reaction NbI5(g) + 13/4 SiH3N(CH3)2(g) → NbSi2(s) + 5/4 SiI4(g) + 13/4 CH3NCH2(g) + 13/2 H2(g), per NbI5 consumed
functional: CCSD(T) with measured sublimation enthalpies and rev-vdW-DF2's formation energy of the solid
reaction enthalpy ΔH at T = 298 K: 1.51 eV

rearranged form of α-cristobalite SiO2(101) with NH2, after replacing 1.2 NH2 per nm² by Cl, surface unit cell of 1.63 nm²
functional: RPBE//r²SCAN+rVV10
remark: the surface is metastable, as it has a lower form
change in vacuum level on surface modification, aligned to the potential in the slab interior: 0.65 eV

SiCl2F_ad → SiCl2_ad + F_ad on TiSi2(021) (C49 phase, Si termination, axes b > c > a)
functional: optB88-vdW//rev-vdW-DF2
remark: the same calculation in rev-vdW-DF2 missed its lab check
intrinsic activation energy of the surface step, from the adsorbed reactant: 0.84 eV

hydroxylated monoclinic HfO2(-111), with 2.3 terminal OH and 2.3 bridging OH per nm², reaction O-H* + ZnEt2 → O-ZnEt* + C2H6 (first ligand exchange), 1.31 nm² cell
functional: RPBE//r²SCAN+rVV10
remark: not checked against measurements
precursor-state adsorption energy before reaction (negative = bound): 0.53 eV
overall reaction energy, from separated reactants to separated products: -0.64 eV
energy change from the separated reactants to the separated products, at the energetically preferred site found: -0.92 eV
energy of the adsorbed products relative to the separated reactants, before desorption: -0.34 eV
desorption energy of the gaseous product: -0.29 eV

molybdenum (Mo) in Im-3m, (310) slab, off-cut from (110), not reconstructed
functional: RPBE on rescaled PBEsol geometries
remark: not checked against measurements
WF: 3.70 eV
measured: work function 4.13 eV ((310) face, relative to emitter average, field emission)

unsupported 12-cation-layer (001) slab cleaved from ferroelectric o-Hf0.5Zr0.5O2 (Pca21), polar axis along c, alternating Hf and Zr planes, 2 H2O adsorbed on each surface and 1 H⁺ transferred from the positive to the negative surface per 26 Å² cell
functional: r²SCAN+rVV10
remark: not checked against measurements
surface energy σ (mean of both faces, relative to the crystal and free H2O at 0 K): -0.19 J/m2
formation energy relative to monoclinic P21/c bulk and gas-phase H2O at 0 K: 13.6 meV per cation
parent bulk phase energy with the monoclinic (P21/c) bulk set to zero: 39.3 meV per cation

monoclinic gallia, As incorporated on the O sublattice, charge +1, on the O site with 3 Ga at 1.84 to 1.94 Å, atom: As with 1 O at 1.94 Å and 3 Ga at 2.28 to 2.29 Å, part of the defect
functional: HSE06 ΔSCF on r²SCAN geometries
remark: such values missed their lab check
As 3d binding energy minus that of arsenic substituting for gallium in charge state +2: -3.70 eV

Mo_Al in Al3Ti(110) (Al-terminated, top-plane site)
functional: RPBE on rescaled rev-vdW-DF2 geometries
remark: the same calculation in rev-vdW-DF2 missed its lab check on pure metals
E_sub (Mo replacing Al, solid Mo and Al as references): 1.80 eV
E_segr from a like site at 5.4 Å depth to this site (negative if exothermic): 0.60 eV

amorphous Ga-Zn-O with Ga:Zn = 1:5, Zn atom (neighbours O at 1.88, 1.96, 2.09 and 2.15 Å; nearest metal Zn at 2.66 Å; 4.24 Å from the defect) at interstitial H (charge 0; as H on metal; nearest metals Zn at 1.7 Å, Zn at 1.8 Å, Zn at 2.4 Å, Zn at 2.7 Å and Zn at 3.4 Å)
functional: HSE06 on r²SCAN geometries
remark: a learned potential made the glass; the structure isn't a minimum in HSE06; the isotropic part lacks core polarization; this form is never the stable one in HSE06
zinc-67 isotropic hyperfine constant: -5.9 MHz
⁶⁷Zn hyperfine principal value (smallest in magnitude): -3.7 MHz
⁶⁷Zn hyperfine coupling Ayy (intermediate-magnitude principal value): -6.7 MHz
⁶⁷Zn hyperfine tensor eigenvalue of greatest magnitude: -7.4 MHz

SiCl2(ads) on Si-terminated MoSi2(112), tetragonal phase
functional: detailed balance with unit sticking on RPBE//rev-vdW-DF2
remark: the same calculation in rev-vdW-DF2 missed its lab check on binding energies
log10 of the desorption rate constant in s⁻¹ at 200 °C: 3.0
log10 of the desorption rate constant in s⁻¹ at 300 °C: 5.4
log10 of the desorption rate constant in s⁻¹ at 400 °C: 7.1

reaction Ru(CH3NC(CH3)NCH2)(Me-amd)* → Ru(Me-amd)* + CH3NC(CH3)NCH2* on Ru/Si-terminated CsCl-type RuSi(110), Me-amd: N,N'-dimethylacetamidinate
functional: r²SCAN+rVV10//rev-vdW-DF2
remark: this method puts whole depositions too far uphill
reaction energy E_rxn, non-interacting separate adsorbates: 0.55 eV

beta-silicon nitride in P6_3/m, Mn incorporated on the Si sublattice, growth conditions chosen to minimise the dopant's formation energy, chemical potentials of -0.65 eV (Mn) and -1.6 eV (Si) referenced to the elements
functional: r²SCAN with HSE06 band edges
remark: an unsure finite-size correction; not checked against measurements
formation energy (charge -3, Fermi level at VBM): 14.54 eV

gaseous GeFI3, name: fluorotriiodogermane
functional: ωB97M-V//ωB97X-D3(BJ)
remark: not checked against measurements; probably a little low, as the bonds to iodine come out too short
electron affinity (vertical): 1.46 eV
vertical electron detachment energy of the anion: 3.19 eV

vapor-phase CH2FCH2 splitting into neutral CH2F and CH2 fragments, parent molecule: 2-fluoroethyl radical
functional: B2GP-PLYP-D3(BJ)//ωB97X-D3(BJ)
remark: not checked against measurements
energy required to break the bond at T = 0 K: 4.22 eV

orthorhombic-phase Hf0.5Zr0.5O2 with TiN(111) top and bottom electrodes and 5.6 O atoms added per nm², O atom (bonded to 3 Ti at 2.08 to 2.16 Å, 1 Al at 2.11 Å and 1 Hf at 2.15 Å; bonded to the added Al; 1.2 Å outside the electrode's outer plane that the polarization points towards) at Al on N's site (in the electrode's outer plane that the polarization points towards) in a stack
functional: LAK ΔSCF on r²SCAN geometries
remark: atoms' shifts narrowly missed their lab check; one small model of the interface; the oxide has a head-to-head domain wall; includes a wider rearrangement of the stack; atoms move off their sites
O 1s BE shift vs. the same atom without the defect: 0.43 eV

gas-phase dissociation TaCl3(NEtMe) → TaCl2(NEtMe) + Cl
functional: ωB97M-V//ωB97X-D3(BJ)
remark: not checked against measurements; a ground state's spin is unsure; spin-contaminated
energy required to break the bond at T = 0 K: 4.61 eV

gaseous Zn2Cl4 in the saturated vapor over solid ZnCl2, layer structure, SG P42/nmc, 2 f.u./primitive cell
functional: r²SCAN-D4//rev-vdW-DF2
remark: the same calculation in rev-vdW-DF2 missed its lab check on differences between like compounds; melting and decomposition are ignored
mol. frac. at temp. where VP is 1 Torr: 0.017

low-density amorphous structure of InGaZnO4 at 4.75 grams per cubic centimetre, O atom (neighbours Zn at 1.99 Å (which has 3 O), Zn at 2.05 Å (3 O), In at 2.16 Å (5 O), In at 2.17 Å (5 O); 2.8 Å from the defect) at an O vacancy (charge 0; the missing O was bonded to 1 In and 3 Zn; nearest metals Zn at 1.6 Å, In at 1.6 Å, Zn at 2.3 Å, Zn at 3.0 Å and Zn at 3.1 Å)
functional: LAK on r²SCAN geometries
remark: such values missed their lab check; a learned potential made the glass; includes a lasting rearrangement of the glass
¹⁷O quadrupole coupling C_Q (eQV_zz/h): -2.75 MHz
EFG tensor asymmetry: 0.82

In-Ga-Zn oxide (amorphous, 1:1:4 metal atomic ratio), O atom (bonded to 2 In, 1 Ga and 1 Zn; 3.74 Å from the defect) at interstitial H (charge -1; as a hydroxyl; nearest metals Ga at 2.5 Å, Zn at 2.6 Å, Zn at 2.6 Å, In at 2.6 Å and Zn at 2.7 Å)
functional: HSE06 on r²SCAN geometries
remark: such values missed their lab check; a learned potential made the glass; it may ionize in a larger cell; metals trap two of the electrons, and in HSE06 such forms are almost never as stable as charge +1
¹⁷O quadrupole coupling C_Q (eQV_zz/h): 1.99 MHz

the gas-phase dissociation Ag(dmae) → Ag + dmae, dmae: 2-dimethylaminoethoxo
functional: B2GP-PLYP-D3(BJ)//ωB97X-D3(BJ)
remark: not checked against measurements
energy required to break the bond at T = 0 K: 2.29 eV

aqueous cleavage of the B-N bond of B(OH)2-NHBH2 (a cluster model of boron nitride) by H3PO4, 3 additional explicit H₂O, etchant at 1 mol L⁻¹, associative reaction path
functional: r²SCAN-D4/SMD//B3LYP-D4
remark: this method missed its lab check
activation free energy at 25 °C (largest rise from the reactants or any earlier minimum): 74.2 kJ/mol
log₁₀(k_TST/s⁻¹) per bond (25 °C, [etchant] = 1 M): -0.2

4H polytype of SiC (P6₃mc) with bismuth substituted for 2.78% of its carbon atoms (1.3×10²¹ dopants per cm³), periodically repeated neutral dopants, h site coordinated by 4 Si, r2SCAN lattice constants of the pristine host, site symmetry 3m, no SOC
functional: DFT-r2SCAN
remark: not checked against measurements; another form is close in energy, and other methods may prefer it
εF − εc for the undoped host with a jellium background at matched electron concentration: 0.379 eV

ethylenediamine-assisted hydrolysis of the Si–O bond in Si(OH)2F-OSi(OH)3 (SiO2 cluster model) in aqueous solution, 3 additional explicit H₂O, etchant at 1 mol L⁻¹, associative reaction path
functional: PBE0-D3(BJ)/SMD//B3LYP-D4
remark: this method missed its lab check
activation free energy at 25 °C (largest rise from the reactants or any earlier minimum): 53.5 kJ/mol
log₁₀(k_TST/s⁻¹) per bond (25 °C, [etchant] = 1 M): 3.4

Σ9 (771)/(-5-57)[1-10] asymmetric tilt grain boundary in diamond-cubic Si
functional: DFT-HSE06
remark: from thin grains and few k-points, so it can be tenths of an eV off; the two grains' band edges are offset, which narrows the gap; a lower structure may exist; may depend on the cell's size
theoretical E_gap: 1.24 eV
highest occupied level vs. bulk VBM: -0.09 eV
lowest unoccupied state relative to the bulk CB minimum: 0.06 eV

pristine Ru(0001), reaction MoCp2H2 → C10H11Mo* + H* (by C-H scission; MoCp2H2 = bis(cyclopentadienyl)dihydridomolybdenum), 1.01 nm² supercell, gas pressure 10 Pa
functional: transition-state theory on rev-vdW-DF2//r²SCAN+rVV10
remark: this method missed its lab check on sticking probabilities; assumes that the H is carried off; crowded by its periodic images; the adsorbed molecule has a nearly broken bond
common logarithm of the net per-site reaction rate in s⁻¹ at 150 °C, competition from other reactions ignored: 4.0
common logarithm of the net per-site reaction rate in s⁻¹ at 250 °C, competition from other reactions ignored: 4.2
common logarithm of the net per-site reaction rate in s⁻¹ at 350 °C, competition from other reactions ignored: 4.1
common logarithm of the net per-site reaction rate in s⁻¹ at 450 °C, competition from other reactions ignored: 4.1

greenockite (cadmium(II) sulfide), interstitial B atom, chemical potentials referenced to the elemental phases
functional: DFT-HSE06
remark: a lower state may be missing; not checked against measurements
defect formation energy E^f for a mid-gap Fermi level: 2.29 eV
thermodynamically stable charge state at EF = E_VBM + Eg/2: 3 e
formation energy (charge +3, Fermi level at VBM): -1.05 eV
formation energy (charge +1, Fermi level at VBM): 1.92 eV
formation energy (charge 0, Fermi level at VBM): 4.04 eV

Mo(CO)6 adsorbed on bare Pt(111), coverage 0.94 per nm², intact
functional: r²SCAN+rVV10
remark: the program warned about an electronic state; at best metastable, as a reacted form is lower in r2SCAN+rVV10
minimum C-Pt distance between adsorbate C and surface Pt: 1.94 angstrom
maximum change in Mo–C bond length upon adsorption: 0.242 angstrom
maximum change in C–O bond length upon adsorption: 0.024 angstrom

gaseous RuF2(CO)2, name: dicarbonyldifluororuthenium
functional: PBE0-D3(BJ)//ωB97X-D3(BJ)
remark: not checked against measurements; a ground state's spin is unsure
vertical IP: 10.04 eV
adiabatic IP: 9.15 eV
electron affinity (vertical): 1.84 eV
adiabatic electron affinity: 3.29 eV

amorphous In-Ga-Zn oxide (In:Ga:Zn = 1:3:6), O atom (bonded to 1 Ga and 3 Zn; 2.00 Å from the defect) at interstitial H (charge -1; as a hydroxyl; nearest metals Zn at 2.3 Å, Zn at 2.4 Å, Ga at 2.4 Å, Zn at 2.7 Å and Zn at 2.9 Å)
functional: HSE06 on r²SCAN geometries
remark: such values missed their lab check; a learned potential made the glass; metals trap two of the electrons, and in HSE06 such forms are almost never as stable as charge +1
¹⁷O quadrupole coupling C_Q (eQV_zz/h): 2.41 MHz

the gas-phase dissociative electron attachment e⁻ + CH3CF3 → CH3CF2⁻ + F, parent molecule: 1,1,1-trifluoroethane
functional: ωB97M-V//ωB97X-D3(BJ)
remark: not checked against measurements
0 K thermochemical threshold energy: 4.72 eV

Si-doped tetragonal ZrO2 (P42/nmc) with 3.12% of the cation sites substituted, zero pressure, one Zr31SiO64 SQS
functional: r²SCAN+rVV10
Born effective charge Z* of Si (average): 3.79 e
Born effective charge Z* of Zr (average): 5.44 e
Born effective charge Z* of O (average): -2.69 e

single Rh adatom at a B-type step on Rh(111) with Ta in every other edge site
functional: transition-state theory on r²SCAN+rVV10 with PBEsol's prefactor
remark: this method missed its lab check on barriers; the slab's magnetism may be an artefact; the added element's arrangement is assumed
periphery-diffusion hopping rate per path along the foot of the step at 25 °C: 0.039 s⁻¹
periphery-diffusion hopping rate per path along the foot of the step at 100 °C: 22 s⁻¹
periphery-diffusion hopping rate per path along the foot of the step at 250 °C: 30000 s⁻¹
periphery-diffusion hopping rate per path along the foot of the step at 400 °C: 1.6e+06 s⁻¹